* monoclinic Mo5Nb (space group No. 12), neutral Mo monovacancy (site 3 of 3), 36-atom host supercell, Nb-rich regime: r²SCAN+SOC (remark: doubtful: it includes the strain energy of another functional's geometry) defect formation energy 3.7 eV